{"compound": "Ag2ZnSiTe4", "space_group": "I-4", "system": "(101) surface", "method": "r2SCAN+rVV10", "γ_surf [J m⁻²]": 0.41}